Computed values

According to HSE06//r2SCAN+rVV10, the reaction O(g) → O(surface) on diamond(111), with one H on each top C atom, after adsorbing 2.3 O per nm² (0.88 nm² cell) (remark: r2SCAN+rVV10 missed its lab check on metals) has a ΔEr averaged over coverage from 0 to this value of -4.32 eV. At the rev-vdW-DF2//r2SCAN+rVV10 level, the reaction F(g) → F(surface) on clean GaAs(110) surface after uptake of 4.4 F atoms/nm² (cell area 1.35 nm²) (remark: r2SCAN+rVV10 missed its lab check on metals; a rebuilt layer, which a real surface needn't reach) shows a ΔEr averaged over coverage from 0 to this value of -4.51 eV. According to rev-vdW-DF2//r2SCAN+rVV10, the reaction 1/2 Br2(g) → Br(surface) on clean W(110) surface after uptake of 14.2 Br atoms/nm² (cell area 0.85 nm²) (remark: r2SCAN+rVV10 missed its lab check; a rebuilt layer, which a real surface needn't reach) has a ΔEr averaged over coverage from 0 to this value of -1.47 eV and an avg. reaction energy, initial coverage 10.6 nm⁻², final coverage as stated of -0.03 eV. At the rev-vdW-DF2//r2SCAN+rVV10 level, the reaction OH(surface) + HBr(g) → Br(surface) + H2O(g) on hydroxylated MgO(111) (13.1 bridging OH/nm²) after OH → Br exchange at 6.6 sites per nm² (cell area 0.92 nm²) (remark: not checked against measurements; a rebuilt layer, which a real surface needn't reach) shows a ΔEr averaged over coverage from 0 to this value of 0.27 eV and an avg. reaction energy, initial coverage 3.3 nm⁻², final coverage as stated of 0.60 eV. According to RPBE//r2SCAN+rVV10, the reaction O(surface) + 2 HCl(g) → 2 Cl(surface) + H2O(g) on initially clean anatase TiO2(001) after substitution of 5.5 O atoms per nm², each by 2 Cl (cell area 1.28 nm²) (remark: not checked against measurements; a rebuilt layer, which a real surface needn't reach; the starting surface has a lower form) has a ΔEr averaged over coverage from 0 to this value of -0.78 eV and an avg. reaction energy, initial coverage 3.1 nm⁻², final coverage as stated of -0.21 eV. According to RPBE//r2SCAN+rVV10, the reaction NH2(surface) + HF(g) → F(surface) + NH3(g) on GaN(10-10), with one NH2 on each top Ga and one H on each top N, after replacing 1.0 NH2 per nm² by F (0.99 nm² cell) (remark: not checked against measurements) has a ΔEr averaged over coverage from 0 to this value of -1.09 eV. At the rev-vdW-DF2//r2SCAN+rVV10 level, the reaction O(surface) + 2 HF(g) → 2 F(surface) + H2O(g) on hexagonal La2O3(0001), initially bare, with 1.7 O per nm² each replaced by 2 F (cell area 1.20 nm²) (remark: not checked against measurements) shows a ΔEr averaged over coverage from 0 to this value of -2.39 eV and an avg. reaction energy, initial coverage 0.8 nm⁻², final coverage as stated of -2.59 eV. At the HSE06//r2SCAN+rVV10 level, the reaction HF(g) → HF(surface, split or whole) on previously adsorbate-free (110) face of rutile-structure SnO2 loaded with 1.6 HF per square nanometer (cell area 1.29 nm²) (remark: not checked against measurements; sensitive to the slab's thickness) shows a ΔEr averaged over coverage from 0 to this value of -2.03 eV and an avg. reaction energy, initial coverage 0.8 nm⁻², final coverage as stated of -2.06 eV.